Q: What does r2SCAN molecular dynamics give for one impact of a neutral 50 eV Ar atom on α-quartz SiO2(0001) with 9.7 geminal silanols per nm² after 6.3 OH per nm² were exchanged for F (incident along the normal, on a line that passes 0.42 Å from F at the top and 1.70 Å from H 0.1 Å below the top, slab at 0 K, depths below the host's highest atom, negative above it) (remark: the total energy wasn't well conserved; one trajectory, not a mean)?
A: The Ek(projectile) at t = 29.4 fs is 8.72 eV, the Ek(projectile) at t = 39.9 fs is 7.05 eV, the Ek(projectile) at t = 95.5 fs is 0.33 eV, the Ek(projectile) at t = 131.1 fs is 0.89 eV, the Ek(projectile) at t = 157.7 fs is 1.14 eV and the Ek(projectile) at t = 210.6 fs is 1.15 eV.

Q: What does r2SCAN molecular dynamics give for one impact of a neutral 15 eV Ar atom on monoclinic HfO2(-111) after chlorination, with terminal and bridging Cl densities of 2.3 and 6.9 per nm² (incident along the normal, aimed at a point 0.1 Å from the middle of the widest gap between the top atoms, on a line that passes 0.14 Å from O 0.6 Å below the top and 1.89 Å from Hf 0.1 Å below the top, slab at 0 K, depths below the host's highest atom, negative above it) (remark: the total energy wasn't well conserved; one trajectory, not a mean)?
A: The Ek(projectile) at t = 1.3 fs is 15.02 eV, the Ek(projectile) at t = 8.9 fs is 14.97 eV, the Ek(projectile) at t = 16.6 fs is 14.57 eV, the Ek(projectile) at t = 24.3 fs is 13.23 eV, the Ek(projectile) at t = 32.3 fs is 10.75 eV and the Ek(projectile) at t = 43.1 fs is 7.21 eV.

Task: estimate the r2SCAN molecular dynamics result for one impact of a neutral 25 eV Ar atom on reconstructed F-terminated a-Al2O3 surface (incident along the normal, on a line that passes 1.32 Å from F 0.7 Å above the top and 1.45 Å from Al 0.5 Å below the top, slab at 0 K, depths below the host's highest atom, negative above it) (remark: one trajectory, not a mean; a learned potential made the glass).
Answer: Ek(projectile) at t = 1.2 fs 25.02 eV, Ek(projectile) at t = 7.1 fs 24.90 eV, Ek(projectile) at t = 13 fs 23.86 eV, Ek(projectile) at t = 19 fs 20.26 eV, Ek(projectile) at t = 25.5 fs 17.21 eV and Ek(projectile) at t = 32.5 fs 13.68 eV

Q: What does r2SCAN molecular dynamics give for one impact of a neutral 75 eV Ar atom on bare Mo(110) surface (incident along the normal, on a line that passes 0.87 Å from Mo at the top and 0.84 Å from Mo 2.1 Å below the top, slab at 0 K, depths below the host's highest atom, negative above it) (remark: one trajectory, not a mean)?
A: The Ek(projectile) at t = 0.7 fs is 75.02 eV, the Ek(projectile) at t = 4.1 fs is 75.00 eV, the Ek(projectile) at t = 7.5 fs is 74.80 eV, the Ek(projectile) at t = 10.9 fs is 73.76 eV, the Ek(projectile) at t = 14.4 fs is 66.50 eV and the Ek(projectile) at t = 18.4 fs is 36.67 eV.

Q: What does r2SCAN molecular dynamics give for one impact of a neutral 25 eV F atom on Si(100)-(2×1), with one F on each dimer atom (incident along the normal, aimed at a point 0.1 Å from the highest Si atom, on a line that passes 0.59 Å from F 1.5 Å above the top and 0.10 Å from Si at the top, slab at 0 K, depths below the host's highest atom, negative above it) (remark: one trajectory, not a mean)?
A: The Ek(projectile) at t = 24.9 fs is 11.65 eV, the Ek(projectile) at t = 30.9 fs is 9.16 eV, the Ek(projectile) at t = 85 fs is 0.54 eV, the Ek(projectile) at t = 160 fs is 0.39 eV, the Ek(projectile) at t = 329.3 fs is 1.42 eV and the Ek(projectile) at t = 445.1 fs is 0.32 eV.